First-principles data

the gas-phase reaction e + GeOBr2 → GeOBr⁺ + Br + 2e with rearrangement of the fragment ion was studied in ωB97M-V//ωB97X-D3(BJ) (remark: not checked against measurements; unsure, as CCSD(T) disagrees), where its E_th (thermochemical, 0 K) equals 11.32 eV.

Within r2SCAN-D4//ωB97X-D3(BJ), the formation of the TeOF2⁺/F⁻ ion pair in electron collisions with free TeOF3 molecules (remark: not checked against measurements) is found to have an E_th (thermochemical, 0 K) of 9.75 eV.

the gas-phase dissociative ionization e⁻ + GeCl(OMe) → GeCl⁺ + OCH3 + 2 e⁻ was studied in r2SCAN-D4//ωB97X-D3(BJ) (remark: not checked against measurements), where its E_th (thermochemical, 0 K) equals 11.25 eV.

Within PBE0-D3(BJ)//ωB97X-D3(BJ), the gas-phase dissociative ionization e⁻ + C6H5F → Ph + F⁺ + 2 e⁻ (parent molecule: fluorobenzene) is found to have an E_th (thermochemical, 0 K) of 22.80 eV.

the gas-phase dissociative ionization e⁻ + La(NH2) → La + NH2⁺ + 2 e⁻ was studied in CCSD(T)//ωB97X-D3(BJ) (remark: not checked against measurements; spin-contaminated; an atom's spin-orbit lowering may be too small), where its E_th (thermochemical, 0 K) equals 15.21 eV.

the gas-phase dissociative ionization e⁻ + SiMe2(OEt)2 → SiMe(OEt)2⁺ + CH3 + 2 e⁻ was studied in r2SCAN-D4//ωB97X-D3(BJ) (remark: not checked against measurements), where its E_th (thermochemical, 0 K) equals 9.59 eV.

the gas-phase dissociative ionization e⁻ + CClBr2I → CClBrI⁺ + Br + 2 e⁻ was studied in r2SCAN-D4//ωB97X-D3(BJ), where its E_th (thermochemical, 0 K) equals 9.78 eV.

Within ωB97M-V//ωB97X-D3(BJ), the gas-phase ion-pair formation e⁻ + ZnCl2(py) → ZnCl2⁻ + pyridine⁺ + e⁻ (py: pyridine) (remark: not checked against measurements) is found to have an E_th (thermochemical, 0 K) of 9.11 eV.

the gas-phase ion-pair formation e⁻ + SeMe(NHMe) → Se(NHMe)⁺ + CH3⁻ + e⁻ was studied in CCSD(T)//ωB97X-D3(BJ) (remark: not checked against measurements), where its E_th (thermochemical, 0 K) equals 10.19 eV.

the gas-phase dissociative ionization e⁻ + GeMe3(SiCl3) → GeMe3 + SiCl3⁺ + 2 e⁻ was studied in r2SCAN-D4//ωB97X-D3(BJ) (remark: not checked against measurements), where its E_th (thermochemical, 0 K) equals 11.10 eV.

Within CCSD(T)//ωB97X-D3(BJ), the gas-phase dissociative electron attachment e⁻ + AlMe2(NSi2H6) → AlMe2⁻ + NSi2H6 (remark: not checked against measurements) is found to have an E_th (thermochemical, 0 K) of 4.07 eV.

Within B2GP-PLYP-D3(BJ)//ωB97X-D3(BJ), the gas-phase reaction e + CaCl2 → CaCl + Cl⁺ + 2e (remark: not checked against measurements) is found to have an E_th (thermochemical, 0 K) of 17.70 eV.